DFT results

We ran rVV10 on the neutral point defect Va_W (site 2 of 2) in W2TiMoTe8 (#156) (36-atom cell) and found that its average DOS within approximately ±0.4 eV of the Fermi level is 0.586 states/eV per atom.
We ran DFT (r2SCAN) on the neutral point defect B_i in CaLa3Pd12 (#123) (32-atom cell) and found that its average DOS within approximately ±0.4 eV of the Fermi level is 0.280 states/eV per atom.
When a two-dimensional crystal of TaS2 (tantalum disulphide) is calculated with MS2 (remark: doubtful: the cell's symmetry or starting geometry may have kept it from a lower structure), the average DOS within approximately ±0.4 eV of the Fermi level is 0.625 states/eV per atom.
We ran optB88-vdW on Bi substituting for Sb in Sc4SbTe3 (Cmmm) (1 in 4) and found that its average DOS within approximately ±0.4 eV of the Fermi level is 0.746 states/eV per atom.
We ran N12 on the point defect P_As in La4SnAsS2 (#10) (1 in 4) and found that its average DOS within approximately ±0.4 eV of the Fermi level is 0.512 states/eV per atom.
We ran hybrid DFT (HSE06) on CaAg2Sn (#59) (remark: doubtful: it relaxed to a cell whose proportions differ from the given one's by over 8%) and found that its average DOS within approximately ±0.4 eV of the Fermi level is 0.205 states/eV per atom.
We ran DFT (PBEsol) on AgCu2BiSe4 (#42) and found that its average DOS within approximately ±0.4 eV of the Fermi level is 0.575 states/eV per atom.
When WRuB4 (#187) is calculated with SCAN, the average DOS within approximately ±0.4 eV of the Fermi level is 0.290 states/eV per atom.